Simulation summary

At the TASK level, a Si dangling bond (backed by three O) near the interface of nitrided SiO2 on Si0.75Ge0.25(110) strained to Si (6.1 Å into the amorphous SiO2 from interface 1) (remark: one site in one model; one charge is only metastable; the same calculation in HSE06 missed its lab check) shows a +1/0 CTL relative to the Si0.75Ge0.25 VBM of -0.26 eV and a 0/-1 CTL relative to the Si0.75Ge0.25 VBM of 1.81 eV.
According to TASK, interstitial H near the interface of HfO2/SiO2 on Si0.75Ge0.25(001) strained to Si (6.6 Å into the Si0.75Ge0.25 from interface 4, the lower (001) face of Si0.75Ge0.25 against SiO2, bonded to 2 Si at charge +1, bonded to 1 Si at charge -1) (remark: one site in one model; the same calculation in HSE06 missed its lab check) has a +1/-1 CTL relative to the Si0.75Ge0.25 VBM of 0.40 eV.
At the TASK level, interstitial H near the interface of pseudomorphic Si on Si0.75Ge0.25(001) (1.3 Å deep in the Si from interface 1, bonds to 2 Si at charge +1 vs. 1 Si at charge -1) (remark: one site in one model; a metastable level in HSE06; the same calculation in HSE06 missed its lab check) shows a +1/0 CTL relative to the Si0.75Ge0.25 VBM of 0.53 eV and a 0/-1 CTL relative to the Si0.75Ge0.25 VBM of 0.42 eV.